Calculated properties

Cl-terminated monoclinic HfO2(-111) (2.3 terminal and 6.9 bridging Cl nm⁻²), reaction Mo(PhEt)2 → Mo(PhEt)* + PhEt (Mo(PhEt)2 = bis(ethylbenzene)molybdenum), 1.31 nm² cell; r2SCAN+rVV10 (remark: includes the strain of a crowded layer; the saddle may be that of another motion); dTS(Mo–Cl) of the bond formed in the reaction: 2.52 Å; smallest of the 6 scissile molybdenum–carbon bond distances at the transition state: 2.50 Å; longest molybdenum–carbon distance in the transition state among the 6 such bonds broken in the reaction: 4.01 Å; lower bound for the imaginary normal-mode frequency of the first-order saddle point: 30 cm^-1; ΔE_ZPE of the transition state with respect to the isolated reactants: 0.04 eV